First-principles data

Al(CH3)3Cl(ads) → Al(CH3)3(ads) + Cl(ads) on Al/Cu-terminated θ-CuAl2(101)
functional: RPBE//rev-vdW-DF2
remark: only an estimate, as no saddle converged
transition-state energy relative to the adsorbed reactant: 0.09 eV